DFT results

## CdSiCTe (R3m), In(Cd) defect, substituted fraction x = 1/7
LDA results
remark: doubtful: it includes the strain energy of another functional's geometry
ΔE_sub: -0.75 eV

## CsCd₄As₃ (P4/mmm), Sr(Cs) defect, substituted fraction x = 1/4
PET-MAD-S 1.6+D3(BJ) (machine-learned potential) results
ΔE_sub: -0.31 eV

## CSi3 (R3m), P substituting for Si (next to 3 C), 1 in 21
PET-OMAD-S (machine-learned potential) results
ΔE_sub: 1.55 eV

## NbMoSe₃Te (P3m1), Cl(Se) defect (site 1 of 3), substituted fraction x = 1/12
r2SCAN+D3(BJ) results
remark: doubtful: the cells may differ in a second way, such as a distortion that only some of them made, so their differences needn't come from the stated change
ΔE_sub: 0.39 eV

## Ni₄AuCuSn₂ (R-3m), Al(Ni) defect (next to 3 Au, 1 Cu, 6 Ni and 4 Sn), substituted fraction x = 1/16
SevenNet-l3i5 (machine-learned potential) results
ΔE_sub: 0.22 eV

## In₂GaSb₃ (P3m1), Si(In) defect (site 1 of 2), substituted fraction x = 1/8
GGA-PBEsol results
ΔE_sub: 1.05 eV

## CdZn₂S₂Se (Imm2), Cl(Se) defect, substituted fraction x = 1/5
MACE-MPA-0 (machine-learned potential) results
ΔE_sub: -0.19 eV

## Li₄H₃ZnN₃ (Imm2), Ga(Zn) defect, substituted fraction x = 1/4
GGA-PBEsol results
remark: doubtful: it includes the strain energy of another functional's geometry
ΔE_sub: 1.16 eV